First-principles data

Compound, Space group, Case, Theory, Remark, Relaxation volume [Å³]
Ti₂AlN, "P6₃/mmc, hexagonal", "H bound to the Al vacancy, H coordinated by 3 Ti", DFT-r2SCAN, "rough, from a coarse k-mesh", 0.0